DFT results

Compound	Symmetry	System	Method	Remark	Result
Na–Lu pair (neutral atoms, isolated)	-	classical trajectories on the repulsive branch of the lowest potential curve found, at the stated c.m. energy	scalar-relativistic Hartree-Fock	not checked against measurements	momentum-transfer cross section (at 100 eV) 3.63 Å²; momentum-transfer cross section (at 300 eV) 2.06 Å²; momentum-transfer cross section (at 1000 eV) 1.06 Å²; momentum-transfer cross section (at 3000 eV) 0.530 Å²
gallium dangling bond back-bonded to three nitrogen atoms near the interface of Si3N4 on polar GaN faces	-	depth 0.6 Å in the GaN, Ga-polar (0001) face against Si3N4, interface 1	HSE06	one site in one model; a metastable level; this method failed its lab check on Si and SiC	transition level above valence band of GaN (+1/0) 2.65 eV; transition level below conduction band of GaN (+1/0) 0.56 eV; transition level above valence band of amorphous Si3N4 (+1/0) 2.12 eV; transition level below conduction band of amorphous Si3N4 (+1/0) 2.33 eV
w-AlN	-	Ta at an interstitial site	r2SCAN	the spin is unsure; a lower state may be missing	unpaired electrons (charge +5) 0.0; unpaired electrons (charge +3) 2; unpaired electrons (charge 0) 1; unpaired electrons (charge -1) 0.0; local moment on the Ta atom (charge +3, in its PAW sphere) 1.12 μB; local moment on the Ta atom (charge 0, in its PAW sphere) 0.46 μB
second TS of hydrolytic Si–N bond scission by H2O in aqueous Si(NH2)3-NHBH2 (a molecular model of SiBN)	-	3 further explicit waters, in pure water, associative path; at this point: Si-O forms and H transfer	B3LYP-D4/C-PCM	-	Si-N distance (bond to the leaving group) 1.797 Å; magnitude of the imaginary frequency 160 cm-1; Si-O distance (forming bond) 2.687 Å; angle between the forming bond and the bond to the leaving group 80 degrees
an O vacancy with added 2 H near the interface of amorphous HfO2 on amorphous In2O3	-	1.0 Å into the amorphous HfO2 from interface 1	HISS	one site in one model; shallow levels aren't counted; the passivant doesn't stay bonded at the defect	stable charge across the gap of amorphous In2O3 4 e
hydroxylated anatase TiO2(001), with 4.7 terminal OH per nm²	-	reaction O-H* + Hf(NMe2)4 → O-Hf(NMe2)3* + HNMe2 (first ligand exchange), 1.28 nm² cell	HSE06-D3(BJ)//r²SCAN+rVV10	not checked against measurements; charge probably enters the slab's conduction band, so it's sensitive to the k-mesh and method	reaction energy (from the separated reactants to the separated products, at the best site found) -1.96 eV
bare molybdenum(110)	-	reaction RuCpEt(CO)2 → Ru(C5H5)Et(CO)* + CO* (RuCpEt(CO)2 = dicarbonyl(cyclopentadienyl)(ethyl)ruthenium), A = 1.12 nm², P = 10 Pa	transition-state theory on r²SCAN+rVV10	this method missed its lab check on sticking probabilities	log10 of the net rate per site in s⁻¹, ignoring competing reactions (150 °C) 4.2; log10 of the net rate per site in s⁻¹, ignoring competing reactions (250 °C) 4.1; log10 of the net rate per site in s⁻¹, ignoring competing reactions (350 °C) 3.9; log10 of the net rate per site in s⁻¹, ignoring competing reactions (450 °C) 3.6
gaseous methoxo(methyl)bis(methylcyclopentadienyl)hafnium (Hf(MeCp)2Me(OMe))	-	C atom (bonded to 3 H and C; one of 2 alike), isolated molecule	RPBE ΔSCF on r²SCAN+rVV10 geometries	its lab check passed, but lacked some of these elements	core-level C 1s binding energy (from the vacuum level, calibrated to one measured line) 290.38 eV; core-level C 1s binding-energy shift (relative to C bonded to 4 H in gaseous CH4) -0.46 eV
Cu	Fm-3m, no. 225	vacancy-mediated jump of one Pd solute atom into an adjacent vacant Cu site, d = 2.53 Å, Δ(x, y, z) = (0, 0.5, 0.5) in fractional coordinates	PBEsol + a wind-force scattering model	the same calculation in r2SCAN missed its lab check	electron-wind coefficient K, the wind's effective charge times the resistivity (negative if pushed along the electron flow) (current along the jump) -126 μΩ cm
gaseous GeHF2Cl⁻	-	doublet, anion of: chlorodifluorogermane	ωB97X-D3(BJ)	-	zero-point energy 0.329 eV; lowest harmonic wavenumber 112 cm-1; highest harmonic wavenumber 1999 cm-1
crystalline germanium (Fd-3m) with 3.4×10²⁰ cm⁻³ of thallium impurities occupying 0.781% of the lattice sites	-	neutral dopants on a regular lattice, r2SCAN cell of the dopant-free crystal, SOC off, L valley used for the CBM	r2SCAN	the same calculation in HSE06 missed its lab check; the band edge that is followed isn't the host's outermost in this method	calculated change in the band gap on doping (between the host-like band edges) -0.079 eV
amorphous-phase InGaZnO4	-	O atom (neighbours Ga at 1.88 Å (which has 5 O), Zn at 2.00 Å (5 O), In at 2.10 Å (5 O), In at 2.17 Å (5 O)), no defects, quench #1	r²SCAN ΔSCF	not checked against measurements; a learned potential made the glass	core-level O 1s binding-energy shift (relative to its element's mean in the defect-free film) -0.16 eV
atomic H adsorbed on a free sheet of graphene	-	areal density of adsorbates: 0.77 nm⁻²	r²SCAN+rVV10	not checked against measurements	adsorption energy (negative if bound) -0.86 eV; adsorption energy (against half a free H2 molecule) 1.48 eV
interstitial H near the interface of HfO2/SiO2 on Si0.75Ge0.25(001) strained to Si	-	0.4 Å into the Si0.75Ge0.25 from interface 4, the lower (001) face of Si0.75Ge0.25 against SiO2, bonded to 2 Si at charge +1, bonded to 1 Si at charge -1, Fermi level at the VBM of Si0.75Ge0.25, against H2 molecules	HSE06	one site in one model; not checked against measurements	formation energy (charge +1) 0.62 eV; formation energy (charge 0) 1.34 eV; formation energy (charge -1) 1.49 eV
amorphous Si3N4 with 4.3 NH2 and 4.3 NH per nm²	-	bis(cyclopentadienyl)ruthenium adsorbed, 1.16 nm² cell	ωB97M-V//r²SCAN+rVV10	not checked against measurements; one patch of a glass that a learned potential made; the slab has a lower form	molecular adsorption energy (negative if bound) -0.90 eV
an isolated pair of neutral Ni and W atoms	-	lowest electronic state found, spin-unrestricted	scalar-relativistic r²SCAN	-	expectation value of S² (1.4 Å apart) 6.03; expectation value of S² (1.5 Å apart) 6.03; expectation value of S² (1.6 Å apart) 6.03; expectation value of S² (1.8 Å apart) 6.04; expectation value of S² (2 Å apart) 6.10
SiHCl2(ads) → SiHCl(ads) + Cl(ads) on Ni-terminated δ-Ni2Si(100) (axes b < a < c)	-	-	r²SCAN+rVV10//rev-vdW-DF2	not checked against measurements	reaction energy (each species adsorbed separately) -0.02 eV
α-cristobalite SiO2(101) with 4.9 Q³ silanols/nm²	-	C atom (in C4H11NSi; bonded to 2 H, N and C; one of 2 alike) of the adsorbed product of the step O-SiH2(NEt2)* + H → O-SiH(NEt2)* + H2 (earlier: SiH2(NEt2)2 binds at O-H and loses NEt2 as HNEt2), adsorbed at an areal density of 0.61/nm²	r²SCAN+rVV10	the product may have lower forms	shortest bond length C-H 1.09 Å; longest bond length C-H 1.10 Å; bond length C-N 1.48 Å; bond length C-C 1.52 Å; height above the adsorbate-free surface's top heavy atom 1.8 Å
loss of one N(CH3)2 ligand from Al(N(CH3)2)3Cl* to form Al(N(CH3)2)2Cl* + N(CH3)2* on the Al-terminated RuAl(100) facet	-	-	r²SCAN+rVV10//rev-vdW-DF2	this method puts whole depositions too far uphill	reaction energy (each species adsorbed separately) -0.02 eV
gas-phase dissociative ionization e⁻ + SiH2MeCl → SiH2Me + Cl⁺ + 2 e⁻	-	-	CCSD(T)//ωB97X-D3(BJ)	not checked against measurements	thermochemical threshold energy at 0 K 17.68 eV
periclase (MgO)	-	Mn incorporated on the Mg sublattice, neutral charge state, spin moment 5 μB, defect density 1×10²⁰ cm⁻³	HSE06 (partly with r²SCAN force constants) + T-matrix and Boltzmann transport	the same calculation in r2SCAN missed its lab check; leaves out scattering by the defect's spin or reorientation	lattice thermal conductivity at 300 K (with only the defect's mass change) 48.0 W/(m K); lattice thermal conductivity at 300 K (with only the defect's force-constant change) 53.1 W/(m K)
Cl at the Σ7 (0001) twist grain boundary in hcp Ru	-	areal solute density 1/1.33 nm⁻²	r2SCAN	not checked against measurements	free-surface segregation energy from a substitutional site in bulk Ru (negative if bound) (solute at its most stable site on either fracture surface) -6.37 eV
TiSi2(001) (Strukturbericht C54, clean surface)	-	Sn atom (in C2H6NSn; bonded to N, and to Si of the surface) of reacted Sn(NMe2)4 (split into C2H6NSn (on Si and Ti), 2 × C2H6N (on Ti) and C2H6N (on Si)), adsorbed at an areal density of 0.64/nm²	r²SCAN+rVV10	the thin slab distorts; the surface is metastable, as it has a lower form; other products may be lower	bond length Sn-N 2.14 Å; bond length Sn-Si (to the surface) 2.74 Å; height above the adsorbate-free surface's top heavy atom 2.4 Å
TiN(111) having a complete layer of O at the next N positions with H on one O in three, as against amorphous HfO2 with 6.7 OH/nm²	-	initial uptake of tetrakis(dimethylamido)hafnium after the inhibitor trimethoxy(propyl)silane (100 Pa; a layer with a one-molecule gap in each cell wherever it stays), P_prec = 10 Pa	transition-state theory on r²SCAN+rVV10 (no better than guessing on published processes)	this method missed its lab check on sticking probabilities; first steps on ideal surfaces, not a film's selectivity; one patch of a glass that a learned potential made; the limits are for a further step that takes 1 s or no time; this approach missed its lab check on selectivity; uptake on oxidised TiN may be too high	lower limit of log10 of the uptake rate on oxidised TiN over that on HfO2 (150 °C) 4.1; upper limit of log10 of the uptake rate on oxidised TiN over that on HfO2 (150 °C) 11.6